revPBE gives Cl substituting for S in Pb2STe (space group R-3m) (1 in 7) (remark: doubtful: it includes the strain energy of another functional's geometry) an energy of substitution of -0.52 eV.
DFT (r2SCAN) gives S substituting for As in chalcopyrite MgSiAs2 (space group I-42d) (1 in 16) an energy of substitution of 0.30 eV.
DFT-PBE predicts that gallium on the cadmium site in tetragonal Zn2CdSb2P4 (space group P-42m) (1 in 4) has an energy of substitution of 0.05 eV.
PBE+D3(BJ) predicts that phosphorus on the sulfur site in hexagonal WSeS (space group P-6m2) (1 in 8) has an energy of substitution of 1.61 eV.
SCAN gives bromine on the oxygen site in monoclinic GeSiN2O (space group Cc) (1 in 6) (remark: doubtful: it includes the strain energy of another functional's geometry) an energy of substitution of 5.36 eV.
PBE+D3(BJ) gives Bi substituting for Se in Mo2S3Se (space group P-3m1) (1 in 6) an energy of substitution of 2.00 eV.
PBE+D3(BJ) gives phosphorus on the selenium site (site 4 of 6) in monoclinic Hf4SSe6Te (space group Pm) (1 in 12) an energy of substitution of 1.70 eV.
MACE-MPA-0+D3(BJ) (machine-learned potential) gives bromine on the tellurium site (site 1 of 2) in trigonal WMo3Se6Te2 (space group P3m1) (1 in 6) an energy of substitution of -0.15 eV.
DFT-PBE gives oxygen on the nitrogen site (next to 2 Hf and 4 Sc) in cubic HfSc3N4 (space group Pm-3m) (1 in 16) an energy of substitution of -2.09 eV.
DFT (r2SCAN) gives Ca substituting for Sc in half-Heusler ScPtSb (space group F-43m) (1 in 16) (remark: doubtful) an energy of substitution of 0.73 eV.
DFT (r2SCAN) gives barium on the actinium site in hexagonal AcN (space group P63mc) (1 in 18) an energy of substitution of 2.00 eV.
DFT-PBEsol predicts that cadmium on the magnesium site in rhombohedral MgZnSnGeO6 (space group R3) (1 in 4) (remark: doubtful) has an energy of substitution of 3.97 eV.
DFT-PBEsol predicts that cadmium on the gallium site in GaAs (1 in 16) (remark: doubtful: it includes the strain energy of another functional's geometry) has an energy of substitution of 1.02 eV.
DFT-PBE predicts that As substituting for Ge (9-fold site) in Pd6Ge2Si (space group P3) (1 in 6) (remark: doubtful: it includes the strain energy of another functional's geometry) has an energy of substitution of 0.36 eV.
DFT (r2SCAN) gives vanadium on the zirconium site in trigonal ZrTa2C3 (space group P-3m1) (1 in 4) an energy of substitution of 1.85 eV.
DFT (LDA) predicts that antimony on the tin site in orthorhombic SnGeO4 (space group Cmmm) (1 in 4) (remark: doubtful: it includes the strain energy of another functional's geometry) has an energy of substitution of 2.28 eV.
SevenNet-0 (machine-learned potential) predicts that As substituting for Si in LaRuSi (space group P4/nmm) (1 in 8) has an energy of substitution of -0.38 eV.
MACE-MPA-0 (machine-learned potential) gives S substituting for N (site 2 of 4) in MgZnSi2N4 (space group P21) (1 in 16) an energy of substitution of 1.62 eV.
DFT-PBE predicts that S substituting for C (site 2 of 2) in Ta2NbC3 (space group C2/m) (1 in 15) (remark: doubtful: it includes the strain energy of another functional's geometry) has an energy of substitution of 1.07 eV.
DFT (LDA) predicts that tantalum on the zirconium site in tetragonal ZrCuSiAs (space group P4/nmm) (1 in 8) (remark: doubtful: it includes the strain energy of another functional's geometry) has an energy of substitution of 1.64 eV.
MACE-MPA-0 (machine-learned potential) gives sodium on the strontium site in tetragonal Sr2TiNbO6 (space group I4/m) (1 in 6) an energy of substitution of 1.58 eV.
DFT (LDA) gives bismuth on the tungsten site (site 3 of 3) in trigonal W3MoSSe7 (space group P3m1) (1 in 9) (remark: doubtful: it includes the strain energy of another functional's geometry) an energy of substitution of 5.06 eV.
DFT (r2SCAN) gives cadmium on the bismuth site in rhombohedral NaBiF4 (space group R-3m) (1 in 4) an energy of substitution of 2.26 eV.
DFT-PBEsol predicts that chromium on the iridium site in tetragonal IrO2 (space group P42/mnm) (1 in 8) has an energy of substitution of -3.30 eV.
DFT-PBEsol gives hafnium on the tin site in orthorhombic CuCrSnS4 (space group Imma) (1 in 4) an energy of substitution of -3.14 eV.
DFT-PBEsol predicts that germanium on the indium site (site 1 of 2) in tetragonal AgCuIn2Te4 (space group I-4) (1 in 8) (remark: doubtful: it includes the strain energy of another functional's geometry) has an energy of substitution of 1.05 eV.
PET-OMat-S (machine-learned potential) gives arsenic on the germanium site in triclinic GeSi5 (space group P-1) (1 in 4) an energy of substitution of 0.29 eV.
PET-MAD-S 1.6 (machine-learned potential) gives aluminum on the silicon site (site 3 of 15) in monoclinic GeSi15 (space group Cm) (1 in 45) an energy of substitution of 0.39 eV.
rev-vdW-DF2 predicts that hafnium on the zirconium site in rhombohedral ZrMoS4 (space group R3m) (1 in 4) (remark: doubtful: it includes the strain energy of another functional's geometry) has an energy of substitution of -0.18 eV.
vdW-DF-cx gives zinc on the beryllium site (site 3 of 3) in monoclinic Be5Fe2Al4 (space group C2/m) (1 in 15) (remark: doubtful: it includes the strain energy of another functional's geometry) an energy of substitution of 0.71 eV.
PBE+rVV10L gives manganese on the vanadium site in AlB2-type VB2 (1 in 8) (remark: doubtful: it includes the strain energy of another functional's geometry) an energy of substitution of 1.67 eV.
DFT-PBE predicts that oxygen on the nitrogen site (next to 3 Al and 3 Y) in rhombohedral Y2ScAlN4 (space group R-3m) (1 in 16) has an energy of substitution of -3.12 eV.